Computed values

GW (G₀W₀@r²SCAN) predicts that Tl2SrSe2O8 (R-3m) has a calculated band-gap energy of 6.43 eV.
r²SCAN+U predicts that PtNiZnO4 (Imma) has a band gap pressure coefficient of 3.1 meV/GPa, a calculated band gap volume deformation potential of -0.55 eV, a calculated dE_g^dir/d ln V of -0.30 eV, a fractional change in magnetic moment per fractional change in volume of -0.02 and a bulk modulus B of 175 GPa.
r²SCAN with spin–orbit coupling gives SnC2O4 (C2/c) a spin-orbit-induced spin splitting in the valence band of 0.00 meV, a spin-splitting parameter α of the valence band of 0.00 eV Å, a spin splitting ΔCB of 0.00 meV and a linear spin-splitting coefficient of the conduction band of 0.00 eV Å.
r²SCAN+rVV10 gives HoCsSiS4 (P2_12_12_1) (remark: 4f levels left out) an E_above_hull of 0.0 meV atom⁻¹ and a theoretical density of 4.12 g/cm³. Experiment gives HoCsSiS4 (orthorhombic) a density of 4.053 g/cm³ (X-ray density).